* Ag₇CuO₄ (R3̄m): MACE-MPA-0 (machine-learned potential) formation energy -0.22 eV/atom
* Mg4ZrSiO8 (C2/m): DFT-r2SCAN (remark: doubtful: it includes the strain energy of another functional's geometry) formation energy -3.07 eV/atom
* Fe3Ge (Pm-3m): PET-OMat-S (machine-learned potential) formation energy -0.10 eV/atom
* beta-tin nitride: PET-OMAD-S+D3(BJ) (machine-learned potential) formation energy 0.13 eV/atom
* Ni₃Pd₃Sb₂ (I4̄m2): revTPSS (remark: doubtful: it includes the strain energy of another functional's geometry) formation energy -0.29 eV/atom
* Al₃MoNiPt (Amm2): DFT (LDA) (remark: doubtful: it includes the strain energy of another functional's geometry) formation energy -0.56 eV/atom
* Al₅Ti₃ (P4/mmm): PET-OMAD-S (machine-learned potential) formation energy -0.39 eV/atom
* PbCaNb2O6 (P4/mmm): optB86b-vdW (remark: doubtful: it includes the strain energy of another functional's geometry) formation energy -2.51 eV/atom